compound & symmetry & functional & result \\
\hline
Co3TeO8 & C2/m & r2SCAN+U+rVV10 & elastic stiffness constant C$_{11}$ 406 GPa; elastic stiffness constant C$_{12}$ 81.8 GPa; elastic stiffness constant C$_{13}$ 19.7 GPa; elastic stiffness constant C$_{22}$ 390 GPa; elastic stiffness constant C$_{23}$ 21.1 GPa; elastic stiffness constant C$_{33}$ 50.5 GPa \\
CoFe$_{2}$Si & Pmmm & r2SCAN meta-GGA & elastic stiffness constant C$_{11}$ 178 GPa \\
C$_{4}$La$_{3}$Mg & C2/m & r2SCAN meta-GGA & elastic stiffness constant C$_{46}$ -1.1 GPa \\
CaCu$_{2}$Ga$_{2}$ & P4/nmm & r2SCAN meta-GGA & elastic stiffness constant C$_{12}$ 27.8 GPa; elastic stiffness constant C$_{33}$ 98.9 GPa \\
Mg$_{8}$RuSn$_{2}$ & Immm & r2SCAN meta-GGA & elastic stiffness constant C$_{44}$ 30.7 GPa \\
SrPd2SbAs & P4/nmm & r2SCAN meta-GGA & elastic stiffness constant C$_{44}$ 15.2 GPa \\
Hg2InBi5 & Cm & r2SCAN+rVV10 & elastic stiffness constant C$_{66}$ 14.9 GPa; elastic stiffness constant C$_{15}$ -1.3 GPa; elastic stiffness constant C$_{25}$ 0.2 GPa; elastic stiffness constant C$_{35}$ -0.1 GPa \\
ScNi2RhB & P4/mmm & r2SCAN meta-GGA & elastic stiffness constant C$_{44}$ 16.0 GPa \\
C$_{4}$TiV$_{5}$ & C2/m & r2SCAN meta-GGA & elastic stiffness constant C$_{25}$ 3.8 GPa \\
AlSc$_{5}$Sn$_{3}$ & P6$_{3}$/mcm & r2SCAN meta-GGA & elastic stiffness constant C$_{11}$ 139 GPa; elastic stiffness constant C$_{12}$ 57.1 GPa; elastic stiffness constant C$_{13}$ 41.8 GPa; elastic stiffness constant C$_{33}$ 131 GPa; elastic stiffness constant C$_{44}$ 44.8 GPa \\
La4IrTe3 & Cmmm & r2SCAN+rVV10 & elastic stiffness constant C$_{12}$ 33.5 GPa; elastic stiffness constant C$_{22}$ 105 GPa; elastic stiffness constant C$_{23}$ 30.1 GPa \\
Ge$_{3}$La$_{2}$Pd$_{4}$Y & P-4m2 & r2SCAN meta-GGA & elastic stiffness constant C$_{44}$ 12.3 GPa \\
LaMnGa6 & P4/mmm & r2SCAN meta-GGA & elastic stiffness constant C$_{44}$ 9.4 GPa \\
LaPdZnGe2 & I-4m2 & r2SCAN meta-GGA & elastic stiffness constant C$_{44}$ 33.8 GPa \\
Te$_{3}$V$_{2}$ & P-1 & r2SCAN meta-GGA & elastic stiffness constant C$_{14}$ 1.5 GPa \\
AlCr$_{5}$Nb$_{6}$ & Immm & r2SCAN meta-GGA & elastic stiffness constant C$_{12}$ 120 GPa; elastic stiffness constant C$_{13}$ 153 GPa; elastic stiffness constant C$_{23}$ 120 GPa \\